Crystal  Symmetry  Case  Theory  Calculated smallest direct gap [eV]  measured
stibnite (antimony trisulfide)  Pnma, orthorhombic  on the lattice of Sb2Se3  DFT (LDA)  1.094  unstrained Sb2S3 (Pnma): smallest direct gap = 1.72 eV (single crystal, direct, optical absorption)